DFT results

## orthorhombic Ga1 Ge2 In1 Sr2 Zn4 (Amm2)
PBEsol results
electronic DOS in a window of about ±0.2 eV centered on the Fermi energy: 0.236 states/eV per atom
Voigt–Reuss–Hill shear modulus: 37.59 GPa
VRH-averaged elastic modulus E: 93.27 GPa
isotropic Poisson ratio (VRH): 0.241
isotropic aggregate VP: 4.207 km/s
transverse elastic wave velocity in the polycrystal: 2.458 km/s

## orthorhombic Cr4 Pd1 (Fmmm), in the V4Pd lattice
PBEsol results
electronic DOS in a window of about ±0.2 eV centered on the Fermi energy: 1.181 states/eV per atom

## tetragonal Au1 Mg1 P1 (P4/nmm)
r2SCAN results
electronic DOS in a window of about ±0.2 eV centered on the Fermi energy: 0.071 states/eV per atom

## Pt2Si (I4/mmm), -2.4% biaxial strain in the (100) plane
MS1 results
electronic DOS in a window of about ±0.2 eV centered on the Fermi energy: 0.282 states/eV per atom
mean magnitude of the group velocity on the Fermi surface: 8.799 10⁵ m/s
energy difference ΔE with respect to the unstrained lattice: 14.63 meV per atom
⟨σ∥⟩ (tension positive): -6.692 GPa

## orthorhombic As1 Mo1 P2 Ta2 (Amm2)
mBEEF results
electronic DOS in a window of about ±0.2 eV centered on the Fermi energy: 0.447 states/eV per atom

## hexagonal ordered W0.25Mo0.75C (P-6m2)
r2SCAN+D3(BJ)-ATM results
electronic DOS in a window of about ±0.2 eV centered on the Fermi energy: 0.195 states/eV per atom

## cubic Ag7 Sn1 (Fm-3m), (111)-plane biaxial strain: +1.5%
PBEsol results
electronic DOS in a window of about ±0.2 eV centered on the Fermi energy: 0.260 states/eV per atom
energy difference ΔE with respect to the unstrained lattice: 4.577 meV per atom
⟨σ∥⟩ (tension positive): 2.701 GPa

## orthorhombic N4 Nb1 Ti3 (Pmmm), in the HfTi3N4 lattice
HSE06 results
electronic DOS in a window of about ±0.2 eV centered on the Fermi energy: 0.354 states/eV per atom

## tetragonal tantalum(II) oxide (P4/nmm), ε_[001] = +1.2%, uniaxial
HSE06 results
electronic DOS in a window of about ±0.2 eV centered on the Fermi energy: 0.543 states/eV per atom
mean magnitude of the group velocity on the Fermi surface: 4.437 10⁵ m/s

## cubic Al2 C1 N1 Sc6 (Fm-3m), ε_[111] = -2.4%, uniaxial
PBEsol results
electronic DOS in a window of about ±0.2 eV centered on the Fermi energy: 0.326 states/eV per atom
energy difference ΔE with respect to the unstrained lattice: 6.636 meV per atom
σ (uniaxial, tension positive): -5.171 GPa

## YMn2SiP (I4mm)
LDA results
electronic DOS in a window of about ±0.2 eV centered on the Fermi energy: 0.577 states/eV per atom
spin polarization near the Fermi level: -17.34 %
largest on-site spin moment: 1.760 μB

## tetragonal Rh1 Si2 V2 (P4/mbm), in the Ti2RhSi2 lattice
r2SCAN results
electronic DOS in a window of about ±0.2 eV centered on the Fermi energy: 0.598 states/eV per atom
spin polarization near the Fermi level: 31.23 %
largest on-site spin moment: 1.417 μB